Computed values

According to DFT-LDA, V3Pb [Pm-3n] (on the lattice of V3Ge) has a DOS within ~0.2 eV of E_F of 1.375 states/eV per atom. At the r2SCAN meta-GGA level, monoclinic ordered ZrW₀.₅Mo₀.₅N₂ [#8] shows a DOS within ~0.2 eV of E_F of 0.288 states/eV per atom.